Formula, Space group, Case, Functional, Remark, net magnetic moment μ [μB per atom]
Pb2Cr3As2O2, "I-4m2, no. 119", -, PBEsol, -, 0.38
Y3MnAl3SiGe, "P-6, no. 174", FM, WC, -, 0.19
Fe3Au2 intermetallic, "P4/mmm, no. 123", -, SCAN+rVV10, -, 1.78
NbMnFeGa intermetallic, "P-43m, no. 215", same cell size and shape as VMnFeGa, PBEsol, doubtful, 0.22
Sr2NiO2Cl2, "I4/mmm, no. 139", FM, TASK, -, 0.17
MnNb2S4Se2, "P3m1, no. 156", opposite spins on successive (0001) layers, r2SCAN+rVV10, -, 0.00
CoNi2In3, P-3m1, -, AM05, -, 0.06
Co2Pt2Cu3 intermetallic, "C2/m, no. 12", ε_biax = +1.5% in the (001) plane, r2SCAN, -, 0.62
potassium barium iridium oxide K2BaIrO4, "I-4m2, no. 119", -, vdW-DF-C09, -, 0.00
CrHf2NbN4, I-4m2, -, TM, -, 0.38
vanadium hafnium tantalum selenide VHfTaSe6, "R3, no. 146", -, v2-sregTM, -, 0.22
lead molybdenum fluoride PbMoF6, "P312, no. 149", -, sX-LDA, -, 0.25
RaVF6, R-3m, -, LMBJ, -, 0.12
ZrMn2Zn3 intermetallic, "P4/mmm, no. 123", ε_biax = -2% in the (001) plane, r2SCAN, -, 0.00
PuCo2Si2, Fmmm, +2.25% uniaxial strain along [100], WC, -, 0.00
magnesium manganese oxide Mg3MnO4, "Pmmm, no. 47", -, PBEsol, -, 0.00